Relaxed structures from a DFT study of an O vacancy near the interface of Al2O3 on Ge(001)

They can include metastable forms and reference structures, such as a clean host or a free molecule. Learned potentials proposed many of the starting structures, and made any amorphous part.

A periodic cell (Al104Ge192H8O179, charge -1, net moment 1 μB), relaxed in HSE06:
483
Lattice="11.3521 11.3521 0 -11.3521 11.3521 0 0.9681 0.4424 29.8057" pbc="T T T"
O -2.82 8.755 0.079
O 8.532 8.765 0.081
Ge -6.327 10.553 0.449
Ge 5.027 10.556 0.445
Ge -9.283 13.314 0.514
Ge 2.072 13.316 0.518
Ge -6.958 15.593 0.472
Ge 4.395 15.59 0.472
Ge -0.749 4.872 0.743
Ge -3.871 12.772 0.69
Ge 7.485 12.775 0.692
Ge -0.745 16.224 0.743
Ge 1.079 6.551 0.808
Ge -3.876 7.456 0.821
Ge 1.082 17.904 0.807
Ge -3.873 18.814 0.818
Ge -1.468 9.716 0.861
Ge -1.466 21.072 0.864
Ge 0.317 3.036 1.93
Ge -8.005 11.65 1.895
Ge 3.35 11.651 1.894
Ge -5.372 14.293 1.913
Ge 5.982 14.294 1.913
Ge 0.321 14.39 1.932
Ge 3.087 17.104 1.95
Ge 3.084 5.75 1.951
Ge -5.499 8.797 2.001
Ge 5.852 8.798 1.997
Ge -2.498 5.851 2.097
Ge 0.254 8.483 2.066
Ge -2.496 17.206 2.095
Ge 0.257 19.837 2.067
Ge -2.564 11.419 2.19
Ge 8.791 11.423 2.193
Ge -9.583 10.116 3.229
Ge 1.769 10.114 3.221
Ge -6.869 7.251 3.336
Ge 4.483 7.251 3.332
Ge -1.044 1.548 3.39
Ge -4.003 4.405 3.366
Ge -1.045 12.898 3.384
Ge -4.004 15.759 3.362
Ge 1.778 4.313 3.464
Ge 7.358 10.007 3.546
Ge -6.71 12.945 3.489
Ge 4.645 12.945 3.486
Ge 1.782 15.668 3.465
Ge -1.154 7.233 3.613
Ge -3.996 10.006 3.551
Ge -1.151 18.586 3.613
Ge -2.532 2.972 4.777
Ge -5.401 5.847 4.786
Ge -8.251 8.676 4.772
Ge 3.097 8.675 4.765
Ge -10.971 11.48 4.79
Ge 0.379 11.475 4.78
Ge -2.533 14.32 4.772
Ge -5.404 17.198 4.782
Ge 0.328 5.747 4.868
Ge -5.358 11.487 4.913
Ge 5.999 11.49 4.906
Ge -8.176 14.297 4.906
Ge 3.184 14.3 4.902
Ge 0.333 17.103 4.868
Ge -2.566 8.643 4.978
Ge -2.564 20 4.975
Ge 1.719 7.23 6.238
Ge -6.813 10.047 6.245
Ge 4.542 10.048 6.228
Ge -1.113 15.7 6.242
Ge 1.72 18.587 6.244
Ge -1.113 4.347 6.252
Ge -3.988 7.189 6.308
Ge -1.076 10.091 6.255
Ge -9.595 12.867 6.29
Ge -3.909 12.911 6.272
Ge 1.761 12.862 6.271
Ge 7.445 12.909 6.271
Ge -6.775 15.77 6.257
Ge 4.584 15.769 6.262
Ge -3.99 18.546 6.298
Ge -1.079 21.448 6.258
Ge 0.304 2.944 7.684
Ge -2.527 5.761 7.677
Ge 3.146 5.817 7.677
Ge -5.399 8.64 7.688
Ge 0.296 8.628 7.673
Ge 5.949 8.647 7.675
Ge -8.189 11.443 7.702
Ge 3.168 11.445 7.682
Ge -2.492 11.489 7.696
Ge 8.863 11.498 7.701
Ge -5.358 14.329 7.669
Ge 0.312 14.29 7.662
Ge 6.009 14.334 7.674
Ge -2.527 17.116 7.662
Ge 3.156 17.175 7.678
Ge 0.299 19.989 7.676
Ge -1.085 1.545 9.137
Ge -3.909 4.35 9.114
Ge 1.733 4.374 9.103
Ge -6.794 7.229 9.117
Ge -1.113 7.184 9.1
Ge 4.554 7.233 9.095
Ge -3.942 10.049 9.095
Ge 1.744 10.028 9.067
Ge 7.403 10.054 9.082
Ge -6.765 12.887 9.098
Ge -1.076 12.895 9.115
Ge 4.593 12.881 9.082
Ge -3.93 15.72 9.089
Ge 1.731 15.723 9.083
Ge -1.126 18.546 9.087
Ge 1.721 21.395 9.091
Ge -2.547 8.593 10.52
Ge 3.111 8.613 10.513
Ge -5.332 11.484 10.54
Ge 0.376 11.466 10.481
Ge 6.027 11.5 10.533
Ge -8.219 14.264 10.528
Ge -2.529 14.293 10.51
Ge 3.15 14.278 10.505
Ge 0.316 17.14 10.52
Ge -5.348 17.165 10.462
Ge 6.023 17.156 10.475
Ge -2.552 19.96 10.507
Ge 3.114 19.984 10.515
Ge 0.356 22.832 10.52
Ge 0.31 5.781 10.554
Ge 8.843 14.297 10.565
Ge 4.59 4.394 11.825
Ge -1.048 10.035 11.826
Ge 10.245 10.056 11.844
Ge 4.616 15.716 11.843
Ge -6.838 10.085 11.896
Ge 4.538 10.057 11.861
Ge -1.117 15.699 11.919
Ge 1.726 1.512 12.029
Ge -1.048 4.306 11.993
Ge -3.956 7.164 11.983
Ge 1.733 7.212 11.985
Ge 7.367 7.194 11.956
Ge 1.756 12.846 11.98
Ge -3.892 12.89 11.988
Ge 7.456 12.877 12.014
Ge 1.703 18.586 11.959
Ge 3.21 17.115 13.24
Ge 3.111 5.644 13.296
Ge -5.476 8.626 13.279
Ge 5.886 8.653 13.31
Ge -2.368 11.414 13.305
Ge -5.4 14.358 13.302
Ge 0.278 20.07 13.331
Ge -2.501 5.708 13.381
Ge 0.283 8.696 13.363
Ge 3.21 11.422 13.411
Ge 8.955 11.435 13.37
Ge 0.258 14.239 13.363
Ge 6.001 14.382 13.352
Ge -2.532 17.097 13.352
Ge 0.314 2.895 13.52
Ge -8.211 11.401 13.459
Ge -3.927 10.013 14.539
Ge 7.345 10.089 14.63
Ge 1.785 15.677 14.602
Ge 4.481 7.133 14.678
Ge -1.082 7.193 14.736
Ge -1.178 18.645 14.682
Ge 4.718 12.84 14.768
Ge -6.779 12.961 14.764
Ge -3.879 15.597 14.806
Ge 4.511 18.521 14.764
Ge 2.112 4.005 14.861
Ge 1.721 10.07 14.881
Ge -1.014 12.777 14.947
Ge 7.548 15.556 14.902
Ge 1.535 21.5 14.913
Ge 10.47 12.6 15.007
Ge 0.6 5.739 15.798
Ge -4.752 11.923 15.758
Ge 0.397 17.227 15.839
Ge -5.04 6 15.997
Ge 6.251 6.014 15.969
Ge -2.748 8.507 16.029
Ge 6.593 11.939 16.014
Ge 3.033 14.102 16.028
Ge 2.842 8.291 16.147
Ge 8.525 8.537 16.055
Ge -2.972 13.668 16.107
Ge 2.743 19.699 16.109
Ge 8.511 13.594 16.154
Ge 0.669 11.685 16.533
O -3.889 7.224 16.694
O 7.424 7.183 16.703
O 1.558 7.05 16.817
Ge -10.398 11.781 16.84
O 1.466 18.385 16.847
H -0.176 5.191 17.032
H -0.312 16.489 16.992
O 1.744 13.195 17.05
H -5.015 11.459 17.196
O 9.075 9.411 17.422
O -2.293 9.491 17.367
H 6.131 11.583 17.417
O -7.836 9.101 17.454
O 3.587 9.101 17.466
O 6.19 14.642 17.501
O -5.527 14.439 17.622
O 3.395 14.96 17.553
O 5.648 5.847 17.69
Ge -6.902 13.034 17.684
O 5.665 17.272 17.692
O 3.367 3.331 17.845
O -2.741 13.84 17.903
O 8.782 13.787 17.934
O 0.298 10.998 18.066
O 0.308 22.102 18.089
O 6.454 9.127 18.2
O -4.945 9.16 18.182
Al 4.985 15.64 18.201
Al -6.549 15.737 18.294
Al 6.562 7.341 18.545
Al -4.799 7.365 18.53
Al 0.985 6.785 18.568
Al 1.8 14.486 18.55
Al 0.976 18.065 18.608
Al 1.837 3.399 18.739
Al -6.64 9.152 18.666
Al 4.768 9.173 18.697
O 1.687 16.417 18.833
O 1.848 5.232 18.882
Al -4.339 13.846 18.91
Al 7.01 13.822 18.858
O 0.102 3.154 18.992
Al 8.336 9.314 19.023
Al -3.033 9.355 18.966
O 0.036 14.38 18.955
O 1.236 8.344 19.19
O -5.654 12.643 19.229
O 5.792 12.629 19.2
O -0.607 6.225 19.333
O -0.629 17.511 19.327
O 1.28 19.573 19.324
O -3.254 7.58 19.382
Al 0.313 9.791 19.379
O -3.256 18.869 19.409
Al -1.498 13.552 19.526
Al 9.867 13.586 19.503
Al 0.336 21.022 19.451
O -6.337 7.686 19.584
O 5.032 7.675 19.598
O -1.325 9.174 19.817
O 4.434 16.041 19.796
O 4.431 4.781 19.919
O -6.944 10.409 19.89
O 4.443 10.406 19.913
O -1.315 20.443 19.884
O -3.698 10.619 20.029
Al -0.184 15.893 20.036
Al -0.251 4.632 20.121
O 7.686 10.594 20.071
O -3.207 13.109 20.116
O 8.191 13.119 20.121
O -4.485 15.175 20.08
O 6.887 15.155 20.085
Al -5.359 11.233 20.211
Al 6.028 11.301 20.2
O 2.492 14.328 20.193
Al -1.598 7.455 20.327
Al 2.738 16.217 20.333
Al -1.597 18.722 20.346
O 2.476 3.135 20.371
Al 2.743 5.006 20.485
O -1.653 3.73 20.633
O -1.084 12.037 20.57
O 10.322 12.071 20.563
O -1.649 15.059 20.609
O 1.352 10.702 20.68
O 1.358 22.012 20.729
Al -8.266 10.465 21.106
Al 3.094 10.503 21.078
O 2.97 17.845 21.108
O 2.978 6.62 21.206
Al -5.683 15.801 21.244
Al 5.64 15.769 21.169
O 1.011 5.058 21.303
Al 4.561 7.561 21.323
Al -2.824 11.68 21.295
Al 8.578 11.695 21.271
Al 8.13 14.546 21.335
Al -3.201 14.563 21.347
O 1.052 16.251 21.273
Al 4.503 18.832 21.273
O 5.638 6.156 21.739
O -0.23 7.439 21.721
Al 0.274 11.786 21.651
Al 11.646 11.79 21.666
O 5.629 17.48 21.679
O -0.21 18.646 21.728
O -2.599 6.966 21.812
O -2.605 18.331 21.847
Al 1.358 6.702 21.947
O -5.144 11.523 21.949
Al 2.696 13.755 21.875
Al 1.381 17.895 21.916
Al 2.72 2.409 21.955
O -7.837 8.978 22.002
O 3.511 9.04 22.02
O 6.193 11.498 21.982
O -7.914 12.015 22.012
O 3.417 12.025 22.017
O -5.105 8.494 22.126
O 6.217 8.517 22.135
O -6.783 14.677 22.123
O 4.496 14.707 22.063
Al -4.299 6.94 22.299
Al 7.059 6.981 22.333
O 0.947 13.252 22.311
O 0.979 1.892 22.357
O -2.77 13.123 22.426
O 8.596 13.119 22.432
O 7.238 15.635 22.435
O -4.095 15.651 22.435
O -2.874 10.379 22.655
O 8.492 10.389 22.654
Al -1.351 7.12 23.061
Al -4.599 9.86 23.106
Al 6.745 9.919 23.08
Al -6.457 11.961 23.062
Al 4.869 11.96 23.066
Al -1.335 18.453 23.073
O -0.092 10.895 23.15
O 11.265 10.904 23.164
O 2.535 14.605 23.505
O 2.566 3.271 23.551
O 1.629 6.775 23.615
O 1.697 18.009 23.578
Al -7.505 9.076 23.764
Al 3.841 9.097 23.777
Al 4.256 14.842 23.817
O -6.248 10.384 23.851
O 5.093 10.402 23.895
Al -7.059 14.827 23.87
O -3.986 6.465 23.985
Al -1.618 10.278 23.959
Al 9.734 10.279 23.957
Al 0.855 14.047 24.035
O -3.981 17.828 24.006
Al 0.862 2.698 24.068
Al -2.56 13.234 24.134
Al 8.797 13.231 24.135
O -1.013 5.804 24.241
O -1.394 8.48 24.175
Al 7.089 15.949 24.151
Al -4.246 15.967 24.162
O -1.361 19.831 24.167
O -6.544 13.177 24.321
O 4.801 13.208 24.297
O -1.001 17.151 24.257
O -1.094 2.891 24.375
O 4.406 7.615 24.39
O -1.101 14.243 24.36
O 4.412 18.962 24.399
O 5.267 16.142 24.548
O -8.773 10.036 24.635
O 2.566 10.037 24.646
Al 1.024 10.922 24.563
O -4.014 14.124 24.605
O 7.343 14.115 24.616
O -6.065 16.149 24.572
Al 1.031 22.279 24.573
Al 0.722 5.945 24.739
Al 0.744 17.278 24.732
O -4.225 9.147 24.838
O 7.13 9.167 24.824
O -2.352 11.639 24.926
O 9.006 11.64 24.936
O 1.282 12.596 25.047
O 1.295 1.246 25.07
O 0.821 4.252 25.179
O 0.811 15.585 25.18
Al -1.447 4.38 25.373
Al -3.73 7.497 25.383
Al 7.619 7.527 25.389
Al -1.429 15.726 25.378
Al 4.887 17.71 25.448
Al 4.887 6.375 25.454
O -0.168 10.08 25.572
O -0.157 21.432 25.581
O -3.215 4.712 25.7
O -3.201 16.058 25.704
Al -0.663 8.274 25.936
Al -0.651 19.627 25.934
Al 5.153 12.852 26.039
Al -6.191 12.829 26.063
O 0.657 18.353 26.135
O 0.636 6.998 26.158
O -4.786 11.746 26.162
O 6.559 11.768 26.161
Al -4.94 9.997 26.275
Al 6.401 10.019 26.254
O -2.329 7.661 26.417
Al -8.118 10.16 26.365
Al 3.233 10.167 26.365
O 3.701 11.955 26.445
Al -4.062 14.585 26.353
Al 7.284 14.588 26.359
O -2.324 19.027 26.41
O -5.031 6.912 26.48
O 6.32 6.932 26.484
O -7.648 11.946 26.466
O 2.736 14.463 26.644
O 2.74 3.117 26.654
O 3.753 5.899 26.729
Al -2.963 11.715 26.682
Al 8.386 11.722 26.684
Al 2.1 12.806 26.741
O 3.758 17.243 26.729
Al -9.246 12.81 26.77
O -5.718 14.336 26.828
O 5.62 14.354 26.823
Al 0.885 3.848 26.958
O -0.929 4.038 27.033
O 2.75 8.523 26.962
O -6.483 9.623 26.953
O 4.866 9.631 26.951
O -2.89 13.504 26.998
O 8.456 13.511 27.015
Al 0.891 15.19 26.957
O -0.924 15.383 27.04
O 2.752 19.871 26.961
O -9.674 10.98 27.218
O 1.677 10.984 27.213
Al 2.126 6.853 27.269
O -3.438 9.996 27.307
O 7.906 10.004 27.298
Al 2.135 18.196 27.265
Al -0.102 10.585 27.421
Al -0.102 21.938 27.424
O 0.576 2.183 27.507
O -1.372 11.758 27.525
O 9.981 11.763 27.528
O 0.576 13.523 27.497
Al 3.436 4.366 27.611
O -0.66 8.927 27.648
Al 3.449 15.704 27.602
O -0.657 20.278 27.651
Al -1.228 13.626 27.771
Al 10.122 13.631 27.775
O 1.751 5.104 27.857
Al -2.388 8.695 27.941
Al 8.962 8.707 27.933
O 1.758 16.449 27.851
Al -4.972 6.846 28.284
Al 6.378 6.857 28.288
Al 3.864 8.634 28.43
Al 3.865 19.979 28.43
O -3.369 7.494 28.902
O 7.984 7.504 28.898
H -5.792 10.495 28.903
H 5.562 10.501 28.898
O -5.113 16.575 28.886
O 6.244 16.566 28.886
O 2.529 7.342 28.971
Al -9.233 11.051 28.983
Al 2.116 11.06 28.98
O -8.757 12.722 28.988
O 2.591 12.728 28.995
O 2.532 18.689 28.968
O -6.123 7.805 29.069
O 5.225 7.813 29.075
H -0.365 5.029 29.179
H -0.358 16.378 29.178
O 0.401 10.806 29.289
O 0.404 22.16 29.293
O 3.95 3.78 29.36
O -8.071 9.936 29.444
O 3.278 9.944 29.44
O 3.954 15.129 29.36
O -1.722 13.922 29.453
O 9.636 13.929 29.459
O -4.048 12.094 29.714
O 7.309 12.096 29.716

A periodic cell (Al104Ge192H8O179, charge -2), relaxed in HSE06:
483
Lattice="11.3521 11.3521 0 -11.3521 11.3521 0 0.9681 0.4424 29.8057" pbc="T T T"
O -2.82 8.756 0.077
O 8.532 8.764 0.077
Ge 5.028 10.556 0.444
Ge -6.327 10.554 0.45
Ge -9.282 13.314 0.515
Ge 2.072 13.315 0.519
Ge -6.958 15.592 0.472
Ge 4.395 15.59 0.473
Ge -0.747 4.872 0.743
Ge -3.87 12.772 0.691
Ge 7.486 12.775 0.691
Ge -0.745 16.226 0.744
Ge 1.081 6.551 0.807
Ge -3.876 7.457 0.821
Ge 1.082 17.905 0.807
Ge -3.872 18.814 0.816
Ge -1.467 9.716 0.86
Ge -1.466 21.072 0.863
Ge 0.318 3.036 1.931
Ge 3.351 11.65 1.893
Ge -8.004 11.651 1.897
Ge -5.372 14.293 1.914
Ge 5.984 14.294 1.912
Ge 0.32 14.39 1.932
Ge 3.085 5.749 1.952
Ge -5.499 8.798 2.002
Ge 5.853 8.798 1.997
Ge 3.087 17.104 1.951
Ge -2.497 5.851 2.096
Ge 0.254 8.482 2.066
Ge -2.497 17.206 2.095
Ge 0.256 19.838 2.067
Ge -2.563 11.418 2.191
Ge 8.792 11.422 2.192
Ge -9.583 10.117 3.231
Ge 1.77 10.113 3.222
Ge -6.868 7.251 3.338
Ge 4.484 7.25 3.333
Ge -1.043 1.547 3.391
Ge -4.002 4.405 3.366
Ge -1.046 12.898 3.386
Ge -4.004 15.759 3.363
Ge 1.778 4.312 3.466
Ge 7.358 10.007 3.546
Ge -6.71 12.945 3.492
Ge 4.647 12.944 3.485
Ge 1.78 15.668 3.466
Ge -1.153 7.232 3.614
Ge -3.996 10.007 3.552
Ge -1.152 18.587 3.613
Ge -2.531 2.972 4.779
Ge -5.4 5.847 4.786
Ge -8.251 8.677 4.774
Ge 3.097 8.674 4.767
Ge -10.97 11.48 4.793
Ge 0.379 11.473 4.78
Ge -2.535 14.32 4.775
Ge -5.405 17.198 4.785
Ge 0.328 5.747 4.871
Ge -5.358 11.487 4.915
Ge 5.999 11.489 4.908
Ge -8.176 14.297 4.909
Ge 3.184 14.298 4.9
Ge 0.331 17.103 4.87
Ge -2.565 8.643 4.979
Ge -2.565 20 4.977
Ge 1.72 7.23 6.242
Ge -6.814 10.048 6.249
Ge 4.542 10.046 6.231
Ge -1.116 15.701 6.245
Ge 1.718 18.587 6.245
Ge -1.112 4.347 6.256
Ge -3.988 7.189 6.308
Ge -1.076 10.091 6.255
Ge -9.595 12.867 6.295
Ge -3.911 12.911 6.275
Ge 1.762 12.861 6.27
Ge 7.446 12.908 6.272
Ge -6.775 15.769 6.262
Ge 4.583 15.767 6.259
Ge -3.991 18.546 6.301
Ge -1.079 21.448 6.26
Ge 0.305 2.945 7.69
Ge -2.526 5.762 7.679
Ge 3.145 5.815 7.682
Ge -5.398 8.64 7.689
Ge 0.295 8.627 7.675
Ge 5.948 8.644 7.68
Ge -8.188 11.445 7.709
Ge 3.166 11.443 7.684
Ge -2.491 11.488 7.697
Ge 8.865 11.5 7.705
Ge -5.36 14.328 7.676
Ge 0.312 14.29 7.659
Ge 6.008 14.334 7.673
Ge -2.533 17.115 7.668
Ge 3.156 17.173 7.674
Ge 0.299 19.991 7.68
Ge -1.083 1.546 9.144
Ge -3.911 4.351 9.114
Ge 1.735 4.372 9.112
Ge -6.798 7.227 9.112
Ge -1.113 7.183 9.105
Ge 4.553 7.229 9.103
Ge 1.742 10.028 9.071
Ge -3.944 10.052 9.095
Ge 7.403 10.054 9.083
Ge -6.766 12.888 9.109
Ge -1.077 12.9 9.112
Ge 4.591 12.88 9.082
Ge -3.936 15.72 9.098
Ge 1.73 15.724 9.08
Ge -1.128 18.546 9.088
Ge 1.719 21.397 9.097
Ge -2.548 8.596 10.52
Ge 3.104 8.609 10.518
Ge -10.988 11.49 10.533
Ge -5.331 11.48 10.546
Ge 0.37 11.469 10.479
Ge 6.025 11.499 10.534
Ge -8.22 14.266 10.542
Ge -2.536 14.285 10.512
Ge 3.148 14.279 10.504
Ge 0.314 17.138 10.521
Ge -5.363 17.154 10.479
Ge 6.022 17.16 10.473
Ge -2.553 19.96 10.511
Ge 3.117 19.982 10.513
Ge 0.31 5.781 10.56
Ge 8.844 14.303 10.568
Ge -1.056 10.045 11.828
Ge 10.248 10.058 11.843
Ge 4.616 15.718 11.84
Ge -6.852 10.088 11.895
Ge 4.536 10.054 11.86
Ge -6.76 15.729 11.86
Ge -1.122 15.696 11.916
Ge -1.044 4.302 12.001
Ge -3.959 7.168 11.983
Ge 1.737 7.205 11.997
Ge 7.364 7.192 11.956
Ge 1.752 12.849 11.978
Ge -3.904 12.9 11.998
Ge 7.457 12.878 12.012
Ge 1.701 18.587 11.954
Ge -9.61 12.858 12.053
Ge 3.209 17.118 13.236
Ge 3.088 5.622 13.322
Ge -5.474 8.639 13.272
Ge 5.88 8.647 13.312
Ge -2.386 11.411 13.31
Ge -5.431 14.303 13.342
Ge 6.003 14.387 13.349
Ge 0.287 20.079 13.333
Ge -2.497 5.721 13.377
Ge 0.276 8.703 13.354
Ge 3.207 11.423 13.406
Ge 8.956 11.436 13.37
Ge 0.25 14.235 13.364
Ge -2.539 17.093 13.352
Ge 0.331 2.911 13.532
Ge -8.136 11.444 13.481
Ge -3.966 10.047 14.563
Ge 7.341 10.09 14.625
Ge 1.78 15.68 14.595
Ge 4.475 7.125 14.677
Ge -1.117 7.241 14.737
Ge -1.179 18.648 14.669
Ge 4.716 12.844 14.761
Ge -3.885 15.582 14.796
Ge 4.509 18.532 14.753
Ge 1.718 10.073 14.874
Ge -1.032 12.779 14.949
Ge -6.911 13.096 14.907
Ge 7.552 15.566 14.895
Ge 1.567 21.523 14.883
Ge 2.079 4.027 14.951
Ge 10.476 12.604 15
Ge -4.83 11.962 15.729
Ge 0.547 5.789 15.776
Ge 0.394 17.234 15.832
Ge -5.045 6.009 15.988
Ge 6.254 6.006 15.96
Ge -2.779 8.539 16.02
Ge 8.525 8.536 16.047
Ge 6.594 11.944 16.005
Ge 3.029 14.105 16.02
Ge 2.841 8.295 16.142
Ge 8.514 13.597 16.145
Ge -2.998 13.652 16.112
Ge 2.743 19.713 16.1
Ge 0.662 11.686 16.525
O -3.899 7.232 16.694
O 7.422 7.184 16.697
O 1.547 7.076 16.809
Ge -10.388 11.776 16.826
O 1.463 18.392 16.841
H -0.221 5.274 17.035
O 1.743 13.198 17.045
H -0.312 16.496 16.988
H -5.015 11.493 17.187
O 9.075 9.407 17.416
O -2.287 9.488 17.373
H 6.131 11.579 17.406
O -7.832 9.093 17.455
O 3.587 9.107 17.463
O 6.187 14.639 17.5
O 3.395 14.961 17.547
O -5.542 14.413 17.64
O 5.654 5.837 17.683
Ge -6.956 13.009 17.702
O 5.663 17.271 17.686
O 3.348 3.36 17.814
O -2.741 13.833 17.908
O 8.779 13.787 17.93
O 0.306 10.996 18.062
O 0.321 22.09 18.077
O 6.458 9.125 18.198
O -4.937 9.164 18.189
Al 4.983 15.642 18.192
Al -6.557 15.725 18.274
Al 6.565 7.333 18.532
Al -4.794 7.364 18.521
Al 1.802 14.487 18.542
Al 0.969 6.789 18.55
Al 0.977 18.065 18.598
Al 1.831 3.404 18.715
Al -6.633 9.155 18.664
Al 4.771 9.17 18.69
O 1.691 16.42 18.828
O 1.827 5.237 18.883
Al -4.348 13.825 18.918
Al 7.011 13.823 18.854
O 0.039 14.384 18.948
O 0.097 3.156 18.982
Al 8.333 9.31 19.014
Al -3.036 9.355 18.965
O 1.231 8.339 19.195
O 5.791 12.635 19.209
O -0.616 6.228 19.337
O -5.632 12.632 19.279
O -0.628 17.51 19.322
O 1.282 19.566 19.33
O -3.254 7.579 19.385
Al 0.313 9.79 19.373
O -3.256 18.866 19.404
Al 0.339 21.017 19.441
Al -1.501 13.557 19.511
Al 9.869 13.59 19.493
O -6.333 7.683 19.579
O 5.034 7.67 19.59
O -1.324 9.175 19.82
O 4.437 16.038 19.791
O 4.431 4.777 19.905
O -6.937 10.394 19.902
O 4.448 10.402 19.909
O -1.314 20.441 19.878
O -3.688 10.61 20.048
Al -0.182 15.893 20.031
Al -0.246 4.634 20.113
O 7.688 10.593 20.066
O -3.191 13.106 20.121
O 8.195 13.119 20.116
O -4.474 15.169 20.082
O 6.894 15.156 20.082
Al -5.351 11.22 20.228
Al 6.03 11.299 20.196
O 2.494 14.329 20.188
Al -1.6 7.457 20.325
Al 2.741 16.218 20.326
Al -1.597 18.72 20.338
O 2.472 3.134 20.355
Al 2.741 5.004 20.469
O -1.647 3.729 20.631
O -1.07 12.037 20.564
O 10.325 12.07 20.556
O -1.642 15.06 20.609
O 1.359 10.699 20.677
O 1.359 22.007 20.726
Al -8.265 10.46 21.103
Al 3.099 10.499 21.072
O 2.977 17.843 21.107
O 2.981 6.614 21.202
Al -5.683 15.795 21.227
Al 5.643 15.769 21.161
O 1.011 5.053 21.305
Al 4.562 7.553 21.312
Al -2.8 11.677 21.288
Al 8.584 11.694 21.261
Al 8.136 14.546 21.329
Al -3.195 14.559 21.343
O 1.055 16.253 21.268
Al 4.509 18.833 21.267
Al 0.283 11.785 21.647
O 5.64 6.149 21.731
O -0.227 7.439 21.723
Al 11.648 11.787 21.658
O 5.633 17.478 21.677
O -0.209 18.646 21.723
O -2.599 6.971 21.816
O -2.603 18.328 21.843
Al 2.723 2.41 21.94
Al 1.36 6.698 21.942
Al 2.702 13.755 21.869
Al 1.384 17.899 21.906
O -7.84 8.974 22.006
O 3.515 9.036 22.015
O -5.15 11.489 21.978
O 6.194 11.49 21.98
O -7.917 12.011 22.015
O 3.421 12.022 22.013
O -5.111 8.493 22.13
O 6.219 8.51 22.132
O -6.786 14.677 22.113
O 4.501 14.704 22.059
O 0.98 1.89 22.35
Al -4.298 6.942 22.298
Al 7.06 6.973 22.326
O 0.954 13.25 22.311
O -2.764 13.117 22.427
O 8.598 13.115 22.427
O -4.089 15.647 22.435
O 7.245 15.633 22.433
O 8.494 10.386 22.647
O -2.865 10.377 22.654
Al -1.347 7.122 23.059
Al -4.602 9.87 23.098
Al 6.746 9.915 23.071
O -0.087 10.896 23.149
Al -6.47 11.946 23.073
Al 4.871 11.955 23.062
Al -1.333 18.451 23.067
O 11.265 10.903 23.159
O 2.567 3.268 23.543
O 2.541 14.604 23.502
O 1.633 6.773 23.611
O 1.694 18.012 23.571
Al -7.51 9.066 23.766
Al 3.843 9.092 23.772
Al 4.262 14.838 23.812
Al 9.734 10.277 23.949
O -6.258 10.375 23.874
O 5.095 10.398 23.894
Al -7.058 14.825 23.858
O -3.988 6.464 23.985
Al -1.615 10.277 23.956
Al 0.861 14.045 24.032
O -3.983 17.825 24.002
Al 0.866 2.696 24.058
Al -2.558 13.231 24.133
Al 8.8 13.228 24.129
Al 7.092 15.948 24.147
O -1.011 5.804 24.24
O -1.388 8.479 24.177
Al -4.246 15.962 24.158
O -1.359 19.829 24.163
O -6.545 13.177 24.319
O 4.804 13.203 24.293
O -1 17.149 24.255
O -1.092 2.889 24.369
O 4.406 7.613 24.392
O -1.098 14.24 24.36
O 4.407 18.954 24.404
O 5.27 16.137 24.548
O -8.779 10.03 24.635
O 2.569 10.035 24.643
Al 1.028 10.922 24.561
O -4.013 14.119 24.605
O 7.345 14.112 24.612
O -6.065 16.144 24.569
Al 1.029 22.278 24.568
Al 0.725 5.944 24.735
Al 0.746 17.277 24.727
O -4.223 9.148 24.834
O 7.133 9.164 24.82
O -2.348 11.637 24.928
O 9.009 11.637 24.931
O 1.287 12.596 25.047
O 1.296 1.245 25.065
O 0.823 4.25 25.174
O 0.816 15.584 25.176
Al -1.443 4.378 25.368
Al -3.73 7.499 25.38
Al 7.62 7.523 25.384
Al -1.429 15.724 25.373
Al 4.89 17.704 25.45
Al 4.89 6.37 25.452
O -0.163 10.08 25.572
O -0.156 21.43 25.579
O -3.212 4.708 25.696
O -3.2 16.055 25.701
Al -0.662 8.273 25.935
Al -0.65 19.626 25.929
Al 5.156 12.848 26.035
Al -6.191 12.831 26.06
O 0.659 18.352 26.131
O 0.638 6.996 26.155
Al 6.402 10.015 26.249
O -4.786 11.747 26.161
O 6.562 11.764 26.156
Al -4.943 9.998 26.267
O -2.329 7.661 26.415
Al -8.117 10.159 26.361
Al 3.235 10.166 26.362
O 3.703 11.954 26.444
Al -4.061 14.583 26.351
Al 7.288 14.584 26.353
O -2.323 19.025 26.405
O -5.028 6.91 26.479
O 6.322 6.928 26.482
O -7.647 11.946 26.463
O 2.737 14.463 26.646
O 2.74 3.115 26.652
O 3.755 5.896 26.728
Al -2.962 11.713 26.681
Al 8.389 11.719 26.679
Al 2.102 12.805 26.742
O 3.76 17.241 26.731
Al -9.246 12.808 26.764
O -5.717 14.335 26.828
O 5.626 14.348 26.821
O 4.869 9.629 26.948
Al 0.886 3.846 26.953
O -0.927 4.035 27.028
O 2.751 8.522 26.959
O -6.483 9.623 26.953
O -2.889 13.502 26.999
O 8.459 13.507 27.01
Al 0.891 15.189 26.953
O -0.923 15.382 27.036
O 2.752 19.87 26.959
O -9.672 10.98 27.216
O 1.68 10.983 27.212
Al 2.128 6.851 27.267
O -3.44 9.995 27.304
O 7.908 10.001 27.294
Al 2.135 18.196 27.263
Al -0.1 10.584 27.42
Al -0.1 21.935 27.422
O 0.577 2.181 27.502
O -1.371 11.756 27.525
O 9.983 11.759 27.524
O 0.576 13.522 27.495
Al 3.437 4.364 27.61
O -0.66 8.926 27.646
Al 3.444 15.705 27.606
O -0.656 20.274 27.647
Al -1.228 13.625 27.77
Al 10.124 13.628 27.772
O 1.755 16.449 27.849
O 1.752 5.102 27.853
Al -2.389 8.696 27.938
Al 8.963 8.704 27.93
Al -4.971 6.845 28.283
Al 6.38 6.855 28.285
Al 3.865 8.632 28.428
Al 3.866 19.979 28.428
O -3.368 7.494 28.9
O 7.986 7.502 28.895
H -5.792 10.497 28.904
H 5.565 10.501 28.897
O -5.112 16.574 28.885
O 6.245 16.566 28.886
O 2.531 7.34 28.968
Al -9.232 11.052 28.982
Al 2.117 11.059 28.98
O -8.758 12.723 28.988
O 2.591 12.727 28.994
O 2.532 18.688 28.967
O -6.124 7.804 29.067
O 5.227 7.812 29.07
H -0.361 5.03 29.178
H -0.357 16.382 29.178
O 0.403 10.804 29.287
O 0.404 22.158 29.29
O 3.95 3.78 29.358
O -8.071 9.936 29.441
O 3.28 9.943 29.437
O 3.953 15.13 29.359
O -1.722 13.922 29.451
O 9.637 13.927 29.454
O -4.047 12.095 29.714
O 7.311 12.096 29.714
